First-principles data

r²SCAN+rVV10 gives an Al atom (in C3H8AlO2; bonded to 2 O, and to 2 O of the surface) of the adsorbed product of the step O-AlMe(OiPr)* + H2O → O-Al(OH)(OiPr)* + CH4 (earlier: AlMe2(OiPr) monomer binds at O-H and loses Me as CH4) on hydroxylated (0001) slab of hexagonal La2O3 (OH coverage: 10.0 nm⁻²) (coverage 0.83 × 10¹⁴ cm⁻²) (remark: one of several forms of this termination; the surface is metastable, as it has a lower form; the product may have lower forms) a shortest Al-O bond distance of 1.74 Å, a longest Al-O bond distance of 1.77 Å, a shortest Al–O bond length to the surface of 1.74 Å, a maximum bond length r_max(Al–O_surf) of 1.78 Å and a z coordinate relative to the highest non-hydrogen atom of the slab without adsorbate of 0.8 Å.
r²SCAN+rVV10 predicts that a surface Al atom (bonded to 5 O, and to N of the adsorbate; 0.9 Å below the adsorbate-free surface's top heavy atom) beside reacted SiMe3(NMe2) (split into C4H12NSi (on Al and O) and CH3 (on Al)) on bare amorphous Al2O3 (coverage 0.90 per nm²) (remark: one small patch, and a learned potential made the glass; other products may be lower) has a shortest Al-O bond distance of 1.79 Å, a longest Al-O bond distance of 2.05 Å and a d(Al–N_ads) of 2.20 Å.